Calculated properties

| Compound | Space group | Method | Result |
|---|---|---|---|
| SrCa | Fd-3m | r2SCAN | density 2.16 g cm⁻³; ΔE vs. competing phases 31 meV/atom; atomisation energy per atom 1.91 eV/atom; electronic DOS g(E_F) 1.59 per eV per atom |
| Cs₂Si₂S₅ | No. 121 | r2SCAN+rVV10 | calculated band gap E_g 3.20 eV |